DFT results

Within r²SCAN molecular dynamics, one impact of a neutral 50 eV Ar atom on NH2/NH-bearing β-Si3N4(0001) (6.0 and 6.0 per nm² respectively) after 6.0 exchanges per nm² of NH2 for Cl (incident along the surface normal, aim point 0.1 Å from the topmost Si, trajectory 1.00 Å from Cl (1.7 Å above the top) and 0.10 Å from Si (0.1 Å below the top), T = 0 K, depth measured down from the topmost host atom (negative above)) (remark: one trajectory, not a mean) is found to have a distance from the impinging particle to its closest neighbor after 0.8 fs of simulation time of 3.66 angstrom, a distance from the impinging particle to its closest neighbor after 5 fs of simulation time of 3.04 angstrom, a distance from the impinging particle to its closest neighbor after 9.2 fs of simulation time of 2.44 angstrom, a distance from the impinging particle to its closest neighbor after 13.4 fs of simulation time of 1.91 angstrom, a distance from the impinging particle to its closest neighbor after 18.8 fs of simulation time of 1.59 angstrom and a distance from the impinging particle to its closest neighbor after 25.3 fs of simulation time of 2.08 angstrom.

One impact of a neutral 50 eV Ne atom on fluorinated monoclinic HfO2(-111), with 18.3 F per nm² (incident along the normal, aimed at a point 0.1 Å from the highest Hf atom, on a line that passes 0.54 Å from F 1.8 Å above the top and 0.10 Å from Hf at the top, slab at 0 K, depths below the host's highest atom, negative above it) was studied in r²SCAN molecular dynamics (remark: one trajectory, not a mean), where its distance from the impinging particle to its closest neighbor after 26 fs of simulation time equals 1.66 angstrom, its distance from the impinging particle to its closest neighbor after 46.9 fs of simulation time equals 2.05 angstrom, its distance from the impinging particle to its closest neighbor after 66.9 fs of simulation time equals 2.24 angstrom, its distance from the impinging particle to its closest neighbor after 80.2 fs of simulation time equals 2.30 angstrom and its distance from the impinging particle to its closest neighbor after 100 fs of simulation time equals 3.15 angstrom.